According to PBE0, BaSr2F6 (Immm) has a calculated least direct gap of 9.59 eV, a density of 4.50 g/cm³ and an energy above competing phases of 13 meV/atom.
According to r2SCAN, CaMg3Te4 (P-43m) has a volume of 36.3 Å³/atom.